formula, system, functional, remark, result
defect complex of an oxygen vacancy and an added nitrogen atom near the a-SiO2/a-InGaZnO4 heterointerface, "depth in a-InGaZnO4 = 2.2 Å, relative to interface 1", HSE, one site in one model; a lower structure may be missing; the passivant doesn't stay bonded at the defect; includes a wider rearrangement of the stack; an unsure charge correction; not checked against measurements, "binding energy Eb referenced to an isolated N atom, positive for a bound state, for the Fermi level at the valence band maximum of amorphous InGaZnO4 7.65 eV; energy gain on capture of a free N atom (positive if bound), Fermi level at the centre of the a-InGaZnO4 gap 3.72 eV"
an O vacancy with added N near the interface of amorphous Al2O3 on amorphous InGaZnO4, 2.0 Å into the amorphous Al2O3 from interface 2, HSE, one site in one model; a lower structure may be missing; the passivant doesn't stay bonded at the defect; includes a wider rearrangement of the stack; an unsure charge correction; its depth differs with its charge; not checked against measurements, "energy gain on capture of a free N atom (positive if bound), Fermi level at the centre of the a-InGaZnO4 gap 1.86 eV"